DFT results

HSE06 hybrid DFT gives the point defect I_{Te} in a sheet of Al2TeSe (1/9 substitution) (remark: doubtful) a VBM depth below vacuum of 3.63 eV.
HSE06 hybrid DFT predicts that V substituting for Mo in a sheet of MoSe2 (25% V) has a VBM depth below vacuum of 5.90 eV.
rVV10 predicts that the (0 1 0) facet of orthorhombic InSc4N5 (space group Immm) (4.6 Å slab) has a VBM depth below vacuum of 4.09 eV.
DFT (PBE) predicts that the (11-20) facet of rhombohedral CdPbTe2 (space group R-3m) (6.7 Å slab) has a VBM depth below vacuum of 4.63 eV.